PtSi (platinum silicide), (100) slab, roughly 8 Å in thickness, outermost Si sites occupied by Al by r²SCAN => work function φ 4.4 eV
Sc$_2$SbTe (P4/mmm), (1 1 0) surface plane, slab thickness = 5.8 Å by BEEF-vdW (remark: doubtful) => work function φ 4.0 eV
Pd5Ag3 (Fmmm), (110) surface, 9.1 Å film by GGA-PBEsol => work function φ 5.1 eV
Ni2Ga2Al (P-3m1), (11-20) surface, 4.0 Å film by LDA => work function φ 4.9 eV
Ti$_6$InSb$_2$ (titanium indium antimonide) (P-62m), (10-10) surface plane, slab thickness = 12.5 Å by r²SCAN => work function φ 3.9 eV
IrNiSn4 (P4/mmm), (101) surface, 14.5 Å film by vdW-DF-C09 => work function φ 4.2 eV
Ti3Ag (P4/nmm), (100) surface, 8.6 Å film by GGA-PBEsol => work function φ 3.6 eV
Ru$_2$RhAl$_3$ intermetallic (P4/mmm), (1 1 0) surface plane, slab thickness = 8.4 Å by r²SCAN => work function φ 4.7 eV
Co (R-3m), (0001) surface plane, slab thickness = 14.7 Å by GGA-PBEsol => work function φ 4.8 eV; vs experiment: Co (P63/mmc): work function = 5.2 eV (single crystal, (0001) face, angle-resolved photoemission)
TaW4 (I4/m), (100) surface, 10.7 Å film by GGA-PBEsol => work function φ 4.4 eV
CoAl$_3$ intermetallic (P6$_3$/mmc), (0001) surface plane, slab thickness = 3.7 Å by r²SCAN => work function φ 3.9 eV
Hf$_2$IrSi$_2$ (hafnium iridium silicide) (Immm), (1 0 0) surface plane, slab thickness = 7.5 Å by HSE => work function φ 4.4 eV
Ag2Al (P21/m), (010) surface, 7.5 Å film by GGA-PBEsol => work function φ 4.3 eV
TiMo6 (Fmmm), (100) surface, 6.3 Å film by LDA => work function φ 4.2 eV
VRu$_3$Ge$_2$ (vanadium ruthenium germanide) (P4/mmm), (1 0 1) surface plane, slab thickness = 5.7 Å by r²SCAN => work function φ 4.4 eV
Ag$_8$In$_3$ intermetallic (C2/m), (1 1 0) surface plane, slab thickness = 7.4 Å by BEEF-vdW => work function φ 4.4 eV
Ta$_5$Mo$_4$ intermetallic (I4/mmm), (1 1 0) surface plane, slab thickness = 20.4 Å by r2SCAN+SOC => work function φ 4.8 eV
Y$_2$Sb (yttrium antimonide) (P4/nmm), (1 0 1) surface plane, slab thickness = 11.7 Å by r2SCAN+SOC => work function φ 2.9 eV
Ti$_2$RhC (titanium rhodium carbide) (R-3m), (11-20) surface plane, slab thickness = 5.9 Å by GGA-PBEsol => work function φ 3.7 eV
Fr2WBr6, (111) film, about 12 Å thick (on the ordered crystal's own axes), with I for the outermost Br by optB86b-vdW => work function φ 4.3 eV
Mo$_2$Ru$_3$Ni intermetallic (P3m1), (11-20) surface plane, slab thickness = 8.1 Å by r2SCAN+rVV10 => work function φ 4.3 eV
Rh$_2$NiGa$_3$ intermetallic (P4/mmm), (1 0 1) surface plane, slab thickness = 11.3 Å by HSE12+SOC => work function φ 3.9 eV
TiNb$_2$Ge$_6$ (titanium niobium germanide) (C222), (0 0 1) surface plane, slab thickness = 20.3 Å by GGA-PBEsol => work function φ 4.2 eV
CaZnAl intermetallic (Imm2), (1 0 0) surface plane, slab thickness = 6.8 Å by BLYP => work function φ 2.6 eV
CaNiSb2 (P4/nmm), (100) surface, 6.5 Å film by GGA-PBEsol => work function φ 3.7 eV
Ti2Ru3Ga (P-3m1), (10-10) surface, 3.7 Å film by GGA-PBEsol => work function φ 4.4 eV
Rh$_5$Ge$_2$Si (Pbam), (1 0 0) surface plane, slab thickness = 13.4 Å by rev-vdW-DF2 => work function φ 4.8 eV
Ca$_3$Ni$_2$Ga$_4$ intermetallic (C2/m), (0 1 0) surface plane, slab thickness = 8.6 Å by GGA-PBEsol => work function φ 3.5 eV
RhCo intermetallic (P2/m), (0 0 1) surface plane, slab thickness = 6.3 Å by LDA => work function φ 5.2 eV
Y4CS3 (I4/mmm), (100) surface, 13.4 Å film by vdW-DF3-opt2 => work function φ 2.7 eV
Hf3Zn2 (P4/mmm), (101) surface, 9.5 Å film by optPBE-vdW => work function φ 4.2 eV
V6Mo (C2/m), (100) surface, 4.4 Å film by LDA => work function φ 4.1 eV